First-principles data

InLiSb in P-3m1, no. 164 was studied in PET-OMat-S (machine-learned potential), where its shear modulus (Hill average) equals 16.28 GPa, its Young's modulus (Hill average) equals 41.30 GPa, its elastic constant C11 equals 54.67 GPa, its elastic constant C12 equals 15.27 GPa, its elastic constant C13 equals 17.96 GPa and its elastic constant C33 equals 56.34 GPa.
Within DFT (r2SCAN), BiGa2Sb in P-4m2, no. 115 is found to have a shear modulus (Hill average) of 28.76 GPa, a Young's modulus (Hill average) of 71.91 GPa, a highest zone-centre vibration of the computed cell of 208.6 cm⁻¹, an energy of mixing from GaSb and GaBi in the F-43m structure of 6.890 meV/atom, a Poisson's ratio (Hill average) of 0.250 and a longitudinal speed of sound in a polycrystal of 3.667 km/s.
Within PET-OMAD-S (machine-learned potential), PtTiZr2 in P4/mmm, no. 123 is found to have a shear modulus (Hill average) of 38.92 GPa, a Young's modulus (Hill average) of 105.6 GPa, an elastic constant C11 of 156.9 GPa, an elastic constant C12 of 119.4 GPa, an elastic constant C13 of 104.4 GPa and an elastic constant C33 of 141.0 GPa.
Within Stillinger-Weber (force field), Cd5S2Se2Te2Zn in Cm, no. 8 is found to have a shear modulus (Hill average) of 29.02 GPa, a Young's modulus (Hill average) of 74.05 GPa, a highest zone-centre vibration of the computed cell of 398.8 cm⁻¹, an energy of mixing from Cd5ZnS4Se2 and Cd5ZnTe4Se2 in the Cm structure of 22.70 meV/atom, a Poisson's ratio (Hill average) of 0.276 and a longitudinal speed of sound in a polycrystal of 4.117 km/s.
TeO3 in R-3c (at 4 GPa) was studied in PET-OMAD-S (machine-learned potential), where its shear modulus (Hill average) equals 87.39 GPa, its Young's modulus (Hill average) equals 208.0 GPa, its elastic constant C11 equals 201.9 GPa, its elastic constant C12 equals 13.33 GPa, its elastic constant C13 equals 94.35 GPa and its elastic constant C33 equals 245.5 GPa.
Within SevenNet-l3i5 (machine-learned potential), Cu5Mg in P-62m, no. 189 is found to have a shear modulus (Hill average) of 33.38 GPa, a Young's modulus (Hill average) of 91.10 GPa, an elastic constant C11 of 136.7 GPa, an elastic constant C12 of 89.60 GPa, an elastic constant C13 of 91.90 GPa and an elastic constant C33 of 212.0 GPa.
Within DFT (PBEsol), La2PdGe in Amm2 is found to have a shear modulus (Hill average) of 21.85 GPa, a Young's modulus (Hill average) of 58.90 GPa, a Poisson's ratio (Hill average) of 0.348, a longitudinal speed of sound in a polycrystal of 3.544 km/s, a transverse speed of sound in a polycrystal of 1.712 km/s and an elastic Debye temperature of 194.8 K.
CuAsN2 in I-42d was studied in GAM, where its shear modulus (Hill average) equals 67.07 GPa, its Young's modulus (Hill average) equals 172.0 GPa, its elastic constant C11 equals 189.4 GPa, its elastic constant C12 equals 88.70 GPa, its elastic constant C13 equals 107.7 GPa and its elastic constant C33 equals 202.7 GPa.
Within DFT (PBEsol), CsCl-type RhY is found to have a shear modulus (Hill average) of 37.55 GPa, a Young's modulus (Hill average) of 102.1 GPa, an elastic constant C11 of 165.7 GPa, an elastic constant C12 of 99.49 GPa, an elastic constant C44 of 40.85 GPa and a Poisson's ratio (Hill average) of 0.360.
Within MACE-MPA-0 (machine-learned potential), Se7TaY3 in Cmcm, no. 63 is found to have a shear modulus (Hill average) of 13.71 GPa, a Young's modulus (Hill average) of 37.82 GPa, a Poisson's ratio (Hill average) of 0.380, a longitudinal speed of sound in a polycrystal of 3.515 km/s, a transverse speed of sound in a polycrystal of 1.548 km/s and an elastic Debye temperature of 174.7 K.
Within PET-OMat-S (machine-learned potential), LaRuSn in P4/nmm, no. 129 is found to have a shear modulus (Hill average) of 26.64 GPa, a Young's modulus (Hill average) of 70.33 GPa, an elastic constant C11 of 128.8 GPa, an elastic constant C12 of 58.55 GPa, an elastic constant C13 of 34.76 GPa and an elastic constant C33 of 89.87 GPa.
Within PET-OMat-S (machine-learned potential), Na2HgGeSSe3 in Cm is found to have a shear modulus (Hill average) of 8.80 GPa, a Young's modulus (Hill average) of 23.24 GPa, a highest zone-centre vibration of the computed cell of 349.7 cm⁻¹, a Poisson's ratio (Hill average) of 0.321, a longitudinal speed of sound in a polycrystal of 2.719 km/s and a transverse speed of sound in a polycrystal of 1.397 km/s.